crystal & system & method & remark & net growth per cycle (GPC) of Ir at 400 °C [atoms/nm²] \\
\hline
thermal ALD of Ir on Ir(111) from Ir(cod)Cp, then O3, then H2 & doses: 10 Pa for 2 s then 100 Pa for 10 s then 100 Pa for 10 s, with 5 s purges, cod: 1,5-cyclooctadiene & a mean-field microkinetic model on optB88-vdW//rev-vdW-DF2 (worse than guessing on published processes) & this model missed its lab check; the model has no sink for the precursor's carbon, so any that stays limits growth; etching; that may be false, as this functional puts deposition too far uphill; the outcome rests on a by-product's vapour pressure, which is very unsure; etching may be this functional's error & -0.45 \\